compound; symmetry; case; functional; remark; effective activation energy at 300 °C of diffusion by the divacancy, formation plus migration [eV]
PtAl intermetallic; P213; 0.2 atomic percent excess platinum; RPBE + dilute-defect thermodynamics; "the same calculation in r2SCAN missed its lab check on diffusion in compounds; a lower path may exist"; 3.65